crystal  space group  method  ⟨d⟩ from the Si site to its 12 NNs [angstrom]
monoclinic Ag1 Au8 Si2  C2/m  GGA-PBEsol  2.904